Crystal & Case & Theory & Remark & Result \\
\hline
a-InGaZnO$_4$ at a low density of 4.75 g/cm³ & Zn atom (bonded to 3 O; 3.12 Å from the defect) at interstitial H (charge -1; as a hydroxyl; nearest metals Zn at 2.6 Å, In at 2.8 Å, In at 2.8 Å, Zn at 2.9 Å and Zn at 3.1 Å) & HSE06 on r2SCAN geometries & such values missed their lab check; a learned potential made the glass; it may ionize in a larger cell; metals trap two of the electrons, and in HSE06 such forms are almost never as stable as charge +1 & ⁶⁷Zn quadrupolar coupling constant C_Q 49.4 MHz \\
amorphous In-Zn oxide (In:Zn = 1:3) & Zn atom (bonded to 5 O; 3.88 Å from the defect) at an O vacancy holding one H (charge +1; as H on metal; the missing O was bonded to 1 In and 3 Zn; nearest metals In at 1.9 Å, Zn at 2.0 Å, Zn at 2.0 Å, Zn at 2.3 Å and Zn at 3.4 Å) & LAK on r2SCAN geometries & such values missed their lab check; a learned potential made the glass; includes a lasting rearrangement of the glass & ⁶⁷Zn quadrupolar coupling constant C_Q -22.7 MHz \\
amorphous 1:1:4 indium-gallium-zinc oxide & Zn atom (bonded to 4 O; 3.68 Å from the defect) at an O vacancy holding two H (charge +2; as one H on metal and a hydroxyl; the missing O was bonded to 1 Ga and 2 Zn; nearest metals Ga at 1.8 Å, Zn at 1.9 Å, Zn at 2.9 Å, Ga at 3.3 Å and Zn at 3.4 Å) & r2SCAN & such values missed their lab check; a learned potential made the glass & ⁶⁷Zn quadrupolar coupling constant C_Q 13.5 MHz; electric field gradient asymmetry parameter 0.84 \\
amorphous In-Ga-Zn oxide (In:Ga:Zn = 1:3:6) & Zn atom (bonded to 4 O; 3.35 Å from the defect) at an O vacancy (charge +2; the missing O was bonded to 1 Ga and 3 Zn; nearest metals Zn at 2.1 Å, Zn at 2.4 Å, Ga at 2.5 Å, Ga at 2.9 Å and Zn at 3.2 Å) & LAK on r2SCAN geometries & such values missed their lab check; a learned potential made the glass; the structure isn't a minimum in HSE06; includes a lasting rearrangement of the glass & ⁶⁷Zn quadrupolar coupling constant C_Q 29.6 MHz \\